Calculated properties

## Y2SbTe (R-3m, no. 166)
PET-OMat-S (machine-learned potential) results
Voigt–Reuss–Hill shear modulus: 29.21 GPa
E_VRH: 75.55 GPa
elastic stiffness constant C11: 99.45 GPa
elastic stiffness constant C12: 34.94 GPa
elastic stiffness constant C13: 49.54 GPa
elastic stiffness constant C33: 81.65 GPa

## PdPt7Zn3 (Cm, no. 8)
PET-OMAD-S (machine-learned potential) results
Voigt–Reuss–Hill shear modulus: 55.13 GPa
E_VRH: 152.1 GPa
maximum zone-centre vibrational frequency of the computational cell: 203.8 cm⁻¹
energy relative to the composition-weighted average of Pd8Zn3 and Pt8Zn3 in their C2/m forms: -5.135 meV per atom
isotropic Poisson ratio (VRH): 0.379
isotropic aggregate V_P: 4.037 km/s

## V5Cr (P63/mmc, no. 194)
SevenNet-0 (machine-learned potential) results
Voigt–Reuss–Hill shear modulus: 32.56 GPa
E_VRH: 92.84 GPa
elastic stiffness constant C11: 285.7 GPa
elastic stiffness constant C12: 167.3 GPa
elastic stiffness constant C13: 182.7 GPa
elastic stiffness constant C33: 244.9 GPa

## MoPd5 (Cmmm, no. 65)
MEAM (force field) results
Voigt–Reuss–Hill shear modulus: 57.63 GPa
E_VRH: 158.6 GPa
isotropic Poisson ratio (VRH): 0.376
isotropic aggregate V_P: 4.963 km/s
transverse sound velocity v_t of the polycrystalline aggregate: 2.214 km/s
Θ_D (elastic): 303.0 K

## ordered Hf0.5Ti1.5Al (P-3m1, no. 164)
PET-MAD-S 1.6 (machine-learned potential) results
Voigt–Reuss–Hill shear modulus: 65.51 GPa
E_VRH: 165.3 GPa
elastic stiffness constant C11: 206.7 GPa
elastic stiffness constant C12: 86.29 GPa
elastic stiffness constant C13: 57.81 GPa
elastic stiffness constant C33: 223.6 GPa

## Pd3Te4 (R-3m)
PET-OMAD-S (machine-learned potential) results
Voigt–Reuss–Hill shear modulus: 15.04 GPa
E_VRH: 42.00 GPa
elastic stiffness constant C11: 112.1 GPa
elastic stiffness constant C12: 73.76 GPa
elastic stiffness constant C13: 49.13 GPa
elastic stiffness constant C33: 71.76 GPa

## Cu3Au-type ZnPt3
PET-OMat-S (machine-learned potential) results
Voigt–Reuss–Hill shear modulus: 58.07 GPa
E_VRH: 158.3 GPa
elastic stiffness constant C11: 242.1 GPa
elastic stiffness constant C12: 168.5 GPa
elastic stiffness constant C44: 78.87 GPa
isotropic Poisson ratio (VRH): 0.363

## In3BAs2Sb2 (Cm, no. 8)
DFT (PBEsol) results
Voigt–Reuss–Hill shear modulus: 29.16 GPa
E_VRH: 74.92 GPa
isotropic Poisson ratio (VRH): 0.284
empirical-model Hv: 4.404 GPa
isotropic aggregate V_P: 4.076 km/s
transverse sound velocity v_t of the polycrystalline aggregate: 2.238 km/s